First-principles data

Within r²SCAN, He diffusing interstitially in TiAl (space group P4/mmm) (at the top of the highest barrier on the 3D diffusion pathway, 1 Ti and 2 Al neighboring He) (remark: run without spin, though r2SCAN would give the crystal moments) is found to have a q$_{Bader}$(He) of -0.22 e and a helium atomic volume V from Bader partitioning of 4.6 Å3.
Within r²SCAN, interstitial He in Pd2Si (space group P-62m) (most stable site, He next to 9 Pd and 2 Si, host Si displaced off the lattice sites) is found to have a q$_{Bader}$(He) of -0.09 e and a helium atomic volume V from Bader partitioning of 5.4 Å3.
Within r²SCAN, an additional He atom in a-Ta$_{36}$Si$_{14}$N$_{50}$ (in one cell, at the most stable site, with nearby atoms N 2.28, N 2.34, N 2.46, Ta 2.74, Ta 3.01, Ta 3.28, Ta 3.39 Å away) (remark: a learned potential made the glass) is found to have a Bader atomic charge q(He) of -0.05 e, an approximate partial volume of He of 2.8 Å3 and a maximum host-atom displacement d$_{max}$ (found for nitrogen) of 0.13 Å.
Within r²SCAN, interstitial He in Mo3Al (space group Pm-3n) (most stable site, He next to 3 Mo and 2 Al) is found to have a q$_{Bader}$(He) of -0.20 e and a helium atomic volume V from Bader partitioning of 3.6 Å3.